Computed values

r2SCAN+rVV10 run on 3-monolayer MoSe2 film with AbA–BcB–CaC stacking order, stacking sequence read from the bottom up, capital letters denote anions finished: lattice constant a (taken from the isolated layer and kept fixed) = 3.302 Å, electrostatic potential offset between vacuum plateaus (top minus bottom) = -98.4 mV, 2D polarization Pz (+z upward, normal to the layers) = -0.871 pC/m
rev-vdW-DF2 run on WSe2 (4 ML, layer sequence AbA BcB CbC AcA), stacking sequence read from the bottom up, capital letters denote anions (remark: not checked against measurements) finished: lattice constant a (taken from the isolated layer and kept fixed) = 3.299 Å, interlayer E_bind (per interface) = 22.66 meV/Å^2, electrostatic potential offset between vacuum plateaus (top minus bottom) = 0.0 mV, 2D polarization Pz (+z upward, normal to the layers) = 0.000 pC/m
LDA run on an α-In2Se3-type monolayer of In2S3, at -4% biaxial strain, relaxed from a polar start, fourfold metal below and sixfold above (remark: not checked against measurements; another form is lower than the polar one) finished: a-axis lattice constant = 3.672 Å, thickness between the outermost atomic planes = 6.53 Å, height of the middle anion above the metals' mean = 0.363 Å, 2D polarization Pz (+z upward, normal to the layers) = -13.80 pC/m, ΔV (vacuum above minus vacuum below) = -1.558 V, mean in-plane 2D stress (positive if tensile) = -5.38 N/m
LDA run on a 5-layer stack of WS2 in AbA BcB AbA BaB AcA stacking, sites lettered from the bottom, anions in capitals (remark: not checked against measurements) finished: lattice constant a (taken from the isolated layer and kept fixed) = 3.131 Å, electrostatic potential offset between vacuum plateaus (top minus bottom) = -80.7 mV, 2D polarization Pz (+z upward, normal to the layers) = -0.715 pC/m
rev-vdW-DF2 run on a stack of MoSe2, WSe2 and MoSe2 (bottom to top) in AbA BcB AbA stacking, sites lettered from the bottom, anions in capitals, strained to a common lattice (remark: not checked against measurements) finished: a-axis lattice constant = 3.296 Å, interlayer E_bind (per interface) = 22.37 meV/Å^2, electrostatic potential offset between vacuum plateaus (top minus bottom) = 0.0 mV, 2D polarization Pz (+z upward, normal to the layers) = 0.000 pC/m
optB86b-vdW run on antiparallel (AP) bilayer with PtSe2 above HfSe2 in the sliding transition from initial AbC AcB to final AbC BaC stacking, stacking order: bottom → top, anions: uppercase, in-plane lattices: strained to match (remark: not checked against measurements) finished: a-axis lattice constant = 3.719 Å, change in the electrostatic potential step (top vacuum minus bottom vacuum) = -153.7 mV, switchable 2D polarisation (half the magnitude of the change in vertical dipole per unit area) = 0.680 pC/m
r2SCAN+rVV10 run on antiparallel bilayer SnSe2 sliding from AbC AcB to AbC BaC stacking, biaxial strain of +4%, stacking sequence read from the bottom up, capital letters denote anions (remark: not checked against measurements) finished: lattice const. (fixed to the 1L value at this strain) = 3.968 Å, change in the electrostatic potential step (top vacuum minus bottom vacuum) = -61.4 mV, switchable 2D polarisation (half the magnitude of the change in vertical dipole per unit area) = 0.272 pC/m, interlayer binding energy = 16.34 meV/Å^2, sliding energy barrier = 27.46 meV per unit cell, E_barrier/A for interlayer sliding = 2.014 meV/Å^2
optB86b-vdW run on bilayer of α-In2Se3-type Ga2Se3 (fourfold side down) sliding from AbBcA BcCaB to AbBcA CaAbC stacking, stacking sequence read from the bottom up, capital letters denote anions (remark: not checked against measurements) finished: lattice constant a (taken from the isolated layer and kept fixed) = 3.800 Å
r2SCAN+rVV10 run on 5-layer stack of BN in Ab Ba Ac Ca Ac stacking, stacking sequence read from the bottom up, capital letters denote anions finished: lattice constant a (taken from the isolated layer and kept fixed) = 2.498 Å
rev-vdW-DF2 run on parallel-aligned MoS2 bilayer undergoing in-plane interlayer translation from AbA BcB to AbA CaC registry, biaxial strain of -4%, stacking sequence read from the bottom up, capital letters denote anions (remark: not checked against measurements) finished: lattice const. (fixed to the 1L value at this strain) = 3.037 Å, change in the electrostatic potential step (top vacuum minus bottom vacuum) = 93.8 mV, switchable 2D polarisation (half the magnitude of the change in vertical dipole per unit area) = 0.415 pC/m, 2D elastic stiffness c11 (single layer) = 184.8 N/m, 2D elastic stiffness c12 (single layer) = 40.1 N/m
r2SCAN+rVV10 run on 3-layer stack of WSi2N4 in AbBcBbA BcCaCcB CbBaBbC stacking, stacking sequence read from the bottom up, capital letters denote anions finished: lattice constant a (taken from the isolated layer and kept fixed) = 2.895 Å
rev-vdW-DF2 run on a 3-layer stack of InSe in AbbA CaaC AbbA stacking, sites lettered from the bottom, anions in capitals (remark: not checked against measurements) finished: lattice constant a (taken from the isolated layer and kept fixed) = 4.035 Å, interlayer E_bind (per interface) = 15.86 meV/Å^2, electrostatic potential offset between vacuum plateaus (top minus bottom) = 0.0 mV, 2D polarization Pz (+z upward, normal to the layers) = 0.000 pC/m
r2SCAN+rVV10 run on antiparallel bilayer of PtSe2 on GaSe sliding from AbbA BaC to AbbA CbA stacking, stacking order: bottom → top, anions: uppercase, in-plane lattices: strained to match (remark: not checked against measurements) finished: a-axis lattice constant = 3.719 Å, biaxial lattice strain on GaSe = -0.85 %, biaxial lattice strain on PtSe2 = 0.86 %, change in the electrostatic potential step (top vacuum minus bottom vacuum) = -75.8 mV, switchable 2D polarisation (half the magnitude of the change in vertical dipole per unit area) = 0.336 pC/m, interlayer binding energy (in AbbA BaC stacking) = 16.48 meV/Å²
optB86b-vdW run on 3-layer stack of H-MoTe2 in AbA CaC AcA stacking, stacking sequence read from the bottom up, capital letters denote anions (remark: not checked against measurements) finished: lattice constant a (taken from the isolated layer and kept fixed) = 3.518 Å, interlayer E_bind (per interface) = 25.45 meV/Å^2, electrostatic potential offset between vacuum plateaus (top minus bottom) = 56.3 mV, 2D polarization Pz (+z upward, normal to the layers) = 0.498 pC/m
optB86b-vdW run on parallel bilayer van der Waals heterostructure of SnS2 on ZrS2 undergoing interlayer sliding from AbC AbC to AbC BcA, stacking order: bottom → top, anions: uppercase, in-plane lattices: strained to match (remark: not checked against measurements) finished: a-axis lattice constant = 3.662 Å, change in the electrostatic potential step (top vacuum minus bottom vacuum) = -35.3 mV, switchable 2D polarisation (half the magnitude of the change in vertical dipole per unit area) = 0.156 pC/m
optB86b-vdW run on antiparallel bilayer PtSe2 sliding from AbC AcB to AbC BaC stacking, biaxial strain of -4%, stacking sequence read from the bottom up, capital letters denote anions (remark: not checked against measurements) finished: lattice const. (fixed to the 1L value at this strain) = 3.561 Å, change in the electrostatic potential step (top vacuum minus bottom vacuum) = -144.5 mV, switchable 2D polarisation (half the magnitude of the change in vertical dipole per unit area) = 0.640 pC/m, 2D elastic stiffness c11 (single layer) = 76.2 N/m, 2D elastic stiffness c12 (single layer) = 26.2 N/m
rev-vdW-DF2 run on antiparallel bilayer of H-WTe2 on H-MoTe2 sliding from AbA BaB to AbA CbC stacking, stacking order: bottom → top, anions: uppercase, in-plane lattices: strained to match (remark: not checked against measurements) finished: a-axis lattice constant = 3.527 Å, change in the electrostatic potential step (top vacuum minus bottom vacuum) = -2.4 mV, switchable 2D polarisation (half the magnitude of the change in vertical dipole per unit area) = 0.011 pC/m
optB86b-vdW run on parallel bilayer van der Waals heterostructure of SnSe2 on HfSe2 undergoing interlayer sliding from AbC AbC to AbC BcA, stacking order: bottom → top, anions: uppercase, in-plane lattices: strained to match (remark: not checked against measurements) finished: a-axis lattice constant = 3.777 Å, change in the electrostatic potential step (top vacuum minus bottom vacuum) = -42.1 mV, switchable 2D polarisation (half the magnitude of the change in vertical dipole per unit area) = 0.186 pC/m
optB86b-vdW run on 3-layer stack of GaS in AbbA CaaC AccA stacking, stacking sequence read from the bottom up, capital letters denote anions (remark: not checked against measurements) finished: lattice constant a (taken from the isolated layer and kept fixed) = 3.592 Å, interlayer E_bind (per interface) = 19.17 meV/Å^2, electrostatic potential offset between vacuum plateaus (top minus bottom) = 15.7 mV, 2D polarization Pz (+z upward, normal to the layers) = 0.139 pC/m
rev-vdW-DF2 run on 3L MoS2/WS2/WS2 (bottom → top, AbA BaB AbA), stacking order: bottom → top, anions: uppercase, in-plane lattices: strained to match (remark: not checked against measurements) finished: a-axis lattice constant = 3.168 Å, interlayer E_bind (per interface) = 22.74 meV/Å^2, electrostatic potential offset between vacuum plateaus (top minus bottom) = 35.1 mV, 2D polarization Pz (+z upward, normal to the layers) = 0.311 pC/m
rev-vdW-DF2 run on bilayer of MoSSe (Se-Mo-S from the bottom) on WSe2 sliding from AbA BaB to AbA CbC stacking, stacking order: bottom → top, anions: uppercase, in-plane lattices: strained to match (remark: not checked against measurements) finished: a-axis lattice constant = 3.263 Å, change in the electrostatic potential step (top vacuum minus bottom vacuum) = 10.2 mV, switchable 2D polarisation (half the magnitude of the change in vertical dipole per unit area) = 0.045 pC/m
rev-vdW-DF2 run on parallel bilayer of SnS2 sliding from AbC AbC to AbC BcA stacking, stacking sequence read from the bottom up, capital letters denote anions (remark: not checked against measurements) finished: lattice constant a (taken from the isolated layer and kept fixed) = 3.676 Å
optB86b-vdW run on a 3-layer stack of GaSe in AbbA BccB CaaC stacking, sites lettered from the bottom, anions in capitals (remark: not checked against measurements) finished: lattice constant a (taken from the isolated layer and kept fixed) = 3.773 Å, interlayer E_bind (per interface) = 18.71 meV/Å^2, electrostatic potential offset between vacuum plateaus (top minus bottom) = -47.2 mV, 2D polarization Pz (+z upward, normal to the layers) = -0.418 pC/m